Within LAK, cubic W$_7$Co [Im$\bar{3}$m] (remark: doubtful) is found to have a formation energy from the elements of 0.10 eV per atom.
cubic CuInIr$_4$O$_8$ [F$\bar{4}$3m] was studied in DFT (LDA) (remark: doubtful: it includes the strain energy of another functional's geometry), where its formation energy from the elements equals -0.85 eV per atom.
Within DFT-r2SCAN, wurtzite GaAs [P63mc] (remark: doubtful: it includes the strain energy of another functional's geometry) is found to have a formation energy from the elements of -0.44 eV per atom. In the lab, GaAs (F-43m) shows a formation enthalpy of -17 kcal/mol (298 K).
Within r2SCAN+SOC, rhombohedral Hg$_2$SSe [R$\bar{3}$m] (remark: doubtful: it includes the strain energy of another functional's geometry) is found to have a formation energy from the elements of -0.08 eV per atom.
trigonal InGa$_2$N$_2$Bi [P3m1] was studied in DFT-PBEsol, where its formation energy from the elements equals -0.06 eV per atom.
Within DFT (LDA), rhombohedral Cd$_3$Zn$_2$O$_5$ [R$\bar{3}$m] (remark: doubtful: it includes the strain energy of another functional's geometry) is found to have a formation energy from the elements of -1.45 eV per atom.
Within DFT-PBE, GeHf3O8 [Cmcm] is found to have a formation energy from the elements of -3.01 eV per atom.
trigonal SnSiGe$_2$ [P3m1] was studied in DFT-PBE, where its formation energy from the elements equals 0.10 eV per atom.
CSi9 [I-4] was studied in DFT (LDA) (remark: doubtful: it includes the strain energy of another functional's geometry), where its formation energy from the elements equals 0.06 eV per atom.
orthorhombic La$_4$Mn$_3$FeSi$_4$ [Pmm2] was studied in DFT-PBEsol, where its formation energy from the elements equals -0.54 eV per atom.
Cu2InGaO4 [P-6m2] was studied in DFT-PBE, where its formation energy from the elements equals -1.16 eV per atom.
cubic spinel Ge$_3$N$_4$ was studied in RPBE (remark: doubtful: it includes the strain energy of another functional's geometry), where its formation energy from the elements equals 0.23 eV per atom. Experimentally, Ge3N4 (phase not stated) has a formation enthalpy of -68.2 kJ/mol (298 K).
Within DFT-r2SCAN, monoclinic Hf$_2$GeSiO$_8$ [C2/m] is found to have a formation energy from the elements of -3.01 eV per atom.
Within WC, wurtzite ZnS [P6$_3$mc] (remark: doubtful: it includes the strain energy of another functional's geometry) is found to have a formation energy from the elements of -0.82 eV per atom. Measurements on ZnS (phase not stated) find a formation enthalpy of -48.5 kcal/mol (298 K).
Within vdW-DF, Ga4AsSb3 [Amm2] (Amm2 order with 42% unlike pairs) (remark: doubtful: it includes the strain energy of another functional's geometry) is found to have a formation energy from the elements of -0.16 eV per atom.
monoclinic GaAl$_5$P$_5$As [Cm] was studied in DFT-PBE, where its formation energy from the elements equals -0.57 eV per atom.